Calculated properties

compound & functional & surface energy γ [J m-2] & threshold chemical potential for clearing [eV] & absolute chemical potential offset from the nearest phase boundary [eV] & energy change on segregation [eV] \\
\hline
Ga in −1.6% strained Si(001) in the presence of Al (Δμ = −0.43 eV) & DFT-r2SCAN & 1.41 & -0.514 & 0.084 & -1.43 \\